Calculated properties

| compound | space group | theory | result |
|---|---|---|---|
| Cd4SeS3 | Pmn2_1 | r2SCAN+rVV10 | spontaneous polarisation 51.9 μC/cm²; switching barrier upper bound 75.6 meV/atom; polar well depth upper bound 75.6 meV/atom; ideal switching field upper bound 21.6 MV/cm; non-polar reference's energy above the crystal 75.6 meV/atom |
| LaNbO4 (lanthanum orthoniobate) | Cmc2_1 | r2SCAN meta-GGA | spontaneous polarisation 47.0 μC/cm²; switching barrier upper bound 40.9 meV/atom; polar well depth upper bound 40.9 meV/atom; ideal switching field upper bound 15.4 MV/cm; non-polar reference's energy above the crystal 40.9 meV/atom |
| Bi2CoMnO6 | C2/c | r2SCAN+U | spontaneous polarisation 0.0 μC/cm² |
| Na3FeF6 | P21/c | r2SCAN+U | spontaneous polarisation 0.0 μC/cm² |